Crystal & Space group & Theory & Absorptive part ε2 of the interband dielectric function averaged from 800 to 2500 nm \\
\hline
Er3Cu4Sn4 & C2/m & r2SCAN meta-GGA & 21 \\
Ba6IrPt2 & R-3 & r2SCAN meta-GGA & 16 \\
Ag9ZnGa2 & P4/mmm & r2SCAN meta-GGA & 32 \\
Ce4AmN5 & I4/mmm & r2SCAN meta-GGA & 13 \\
Cu2Co3PdSe8 & R3m & r2SCAN meta-GGA & 26 \\
La3Al2Sn4 & C2/m & r2SCAN meta-GGA & 31 \\
Pd3AuSn & Cmcm & r2SCAN meta-GGA & 34 \\
Ba2GaSi & Amm2 & r2SCAN meta-GGA & 12 \\
Zr2Cu2Au & P4/mbm & r2SCAN meta-GGA & 25 \\
Co4Ni5 & I4/mmm & r2SCAN meta-GGA & 47 \\
PdPtB & P2/m & r2SCAN meta-GGA & 12 \\
Y4AuTe2Se & P2/m & r2SCAN+rVV10 & 20 \\
Sc4COS2 & P2/m & r2SCAN meta-GGA & 11 \\
Hf4SbAsP2 & P-6m2 & r2SCAN meta-GGA & 36 \\
Ti4AlN2 & Cmcm & r2SCAN meta-GGA & 34 \\
Y2InSn & P4/mmm & r2SCAN meta-GGA & 26 \\
Sc2WSi2 & P4/mbm & r2SCAN meta-GGA & 30 \\
HfTiIr2 & Cmcm & r2SCAN meta-GGA & 30 \\
Hf2TaNbC4 & P2/m & r2SCAN meta-GGA & 14 \\
CaCu2GaSi & Imm2 & r2SCAN meta-GGA & 18 \\
ScPd2 & Pnma & r2SCAN meta-GGA & 28 \\
Ag2TeSe3 & Immm & r2SCAN meta-GGA & 32 \\
CaPdN & P42/mmc & r2SCAN meta-GGA & 7.0 \\
Ti5Mn4Al & P4/mmm & r2SCAN meta-GGA & 32 \\